{"formula": "MoCu₃", "sg": "Pmmm", "xc": "DFT-r2SCAN", "remark": "doubtful", "density of states N(E) averaged over approximately E_F ± 0.2 eV [states/eV per atom]": 0.572}
{"formula": "TiPd2In", "sg": "Fm-3m", "xc": "DFT-PBEsol", "density of states N(E) averaged over approximately E_F ± 0.2 eV [states/eV per atom]": 0.826, "average electron speed at the Fermi level [10⁵ m/s]": 3.138, "G_VRH [GPa]": 30.77, "isotropic Young's modulus in the Voigt–Reuss–Hill (VRH) scheme [GPa]": 86.84, "elastic stiffness coefficient c11 [GPa]": 173.4, "elastic stiffness coefficient c12 [GPa]": 158.3}
{"formula": "TiW₂", "sg": "Fd3̄m", "xc": "HSE12+SOC", "density of states N(E) averaged over approximately E_F ± 0.2 eV [states/eV per atom]": 0.267}
{"formula": "La2Pt", "sg": "I4/mcm", "case": "on the lattice of La2Ni", "xc": "DFT (LDA)", "density of states N(E) averaged over approximately E_F ± 0.2 eV [states/eV per atom]": 1.008}
{"formula": "Ba₃CuN₂O", "sg": "P4/mmm", "xc": "DFT (LDA)", "density of states N(E) averaged over approximately E_F ± 0.2 eV [states/eV per atom]": 0.436, "G_VRH [GPa]": 32.82, "isotropic Young's modulus in the Voigt–Reuss–Hill (VRH) scheme [GPa]": 86.71, "elastic stiffness coefficient c11 [GPa]": 124.1, "elastic stiffness coefficient c12 [GPa]": 58.07, "elastic stiffness coefficient c13 [GPa]": 47.76}
{"formula": "TiP-type ZrAs", "sg": "P6₃/mmc", "case": "+5.4% shear deformation between [112̄0] and [0001]", "xc": "DFT-HSE06", "density of states N(E) averaged over approximately E_F ± 0.2 eV [states/eV per atom]": 0.257}
{"formula": "La₂AgGa₃", "sg": "P3m1", "xc": "DFT-HSE06", "density of states N(E) averaged over approximately E_F ± 0.2 eV [states/eV per atom]": 0.163}
{"formula": "Mn₃Sn₂Al", "sg": "Cmmm", "xc": "DFT (LDA)", "remark": "not the ground state", "density of states N(E) averaged over approximately E_F ± 0.2 eV [states/eV per atom]": 0.864, "spin polarization near the Fermi level [%]": -9.02, "largest local spin magnetic moment μ_spin [Bohr magnetons]": 2.999}
{"formula": "rock-salt HfC", "sg": "Fm3̄m", "case": "+0.5% uniaxial strain parallel to [110]", "xc": "DFT-HSE06", "density of states N(E) averaged over approximately E_F ± 0.2 eV [states/eV per atom]": 0.097, "E(ε) − E(0) [meV/atom]": 0.429, "uniaxial stress σ (positive in tension) [GPa]": 2.254}
{"formula": "TaW3Mo4", "sg": "Pmmm", "case": "on the lattice of TaV3Mo4", "xc": "DFT-r2SCAN", "remark": "doubtful", "density of states N(E) averaged over approximately E_F ± 0.2 eV [states/eV per atom]": 0.468}
{"formula": "Nb₅Mo₃", "sg": "P4/mmm", "case": "at 4.5 GPa", "xc": "DFT-r2SCAN", "density of states N(E) averaged over approximately E_F ± 0.2 eV [states/eV per atom]": 0.724}
{"formula": "Pd₄AuSn", "sg": "C2/m", "case": "-1.5% uniaxial strain parallel to [001]", "xc": "DFT-r2SCAN", "density of states N(E) averaged over approximately E_F ± 0.2 eV [states/eV per atom]": 0.386, "E(ε) − E(0) [meV/atom]": 1.253, "uniaxial stress σ (positive in tension) [GPa]": -1.756}
{"formula": "YCu₄Zn₂", "sg": "I4/mmm", "case": "biaxially strained by +2.25% in the (001) plane, cell otherwise fixed", "xc": "BLYP", "density of states N(E) averaged over approximately E_F ± 0.2 eV [states/eV per atom]": 0.463}
{"formula": "BaMgGa₃", "sg": "I4̄m2", "xc": "OFR2", "density of states N(E) averaged over approximately E_F ± 0.2 eV [states/eV per atom]": 0.352}
{"formula": "ZrRh₂Zn", "sg": "Fm3̄m", "case": "with the lattice vectors of TiRh₂Zn", "xc": "DFT-r2SCAN", "density of states N(E) averaged over approximately E_F ± 0.2 eV [states/eV per atom]": 0.175, "average electron speed at the Fermi level [10⁵ m/s]": 5.478, "intraband plasma frequency ω_p (isotropic average) [eV]": 3.238, "ρ × λ (directional average) [10⁻¹⁶ Ω m²]": 30.44}
{"formula": "WMoRh2", "sg": "P4/mmm", "xc": "DFT-PBEsol", "density of states N(E) averaged over approximately E_F ± 0.2 eV [states/eV per atom]": 0.479, "average electron speed at the Fermi level [10⁵ m/s]": 7.146, "G_VRH [GPa]": 167.6, "isotropic Young's modulus in the Voigt–Reuss–Hill (VRH) scheme [GPa]": 426.1, "elastic stiffness coefficient c11 [GPa]": 625.5, "elastic stiffness coefficient c12 [GPa]": 99.99}